First-principles data

CdSn3P8 (R-3)
functional: DFT (r2SCAN)
logarithmic moment ω_log of the Eliashberg spectral function at the r2SCAN level: 18.9 meV
r2SCAN product λ⟨ω²⟩ of EPC constant and mean square phonon frequency: 238 meV²